We ran DFT-r2SCAN on Al3Pt17Fe10 (#5) and found that its density is 15.36 g/cm³, its cohesive energy is 5.57 eV/atom and its states at Fermi level is 0.464 per eV per atom.

When PtBa2O3 (#71) is calculated with r²SCAN+rVV10, the density is 8.25 g/cm³, the energy above competing phases is -6 meV/atom and the cohesive energy is 5.43 eV/atom.

When Au3Ti10N9 (R-3m) is calculated with DFT-r2SCAN, the density is 8.26 g/cm³, the energy above competing phases is 12 meV/atom, the cohesive energy is 6.20 eV/atom and the states at Fermi level is 0.40 per eV per atom.

When ZnCs2GeS4 (#5) is calculated with DFT-r2SCAN, the density is 3.51 g/cm³, the energy above competing phases is 7 meV/atom and the cohesive energy is 3.42 eV/atom.

When Co2Lu3Si3 (#63) is calculated with DFT-r2SCAN, the density is 8.88 g/cm³, the energy above competing phases is -9 meV/atom, the cohesive energy is 5.29 eV/atom and the states at Fermi level is 0.34 per eV per atom.

When Al8LaSr3 (#51) is calculated with BEEF-vdW, the density is 3.45 g/cm³, the energy above competing phases is 21 meV/atom and the states at Fermi level is 0.53 per eV per atom.

We ran r²SCAN+rVV10 on RaSmCdPSe2 (Pnma) and found that its density is 6.65 g/cm³ and its energy above competing phases is 140 meV/atom.

In the lab, ZnO (hexagonal, P63mc) shows a cohesive energy of 3.7563 eV per atom (0 K). In the lab, ZnO (phase not stated) shows a density of 5606 kg/m³, or 5.606 g/cm³ (hexagonal). We ran DFT-r2SCAN on ZnO (#223) and found that its density is 4.67 g/cm³, its energy above competing phases is 102 meV/atom and its cohesive energy is 3.69 eV/atom.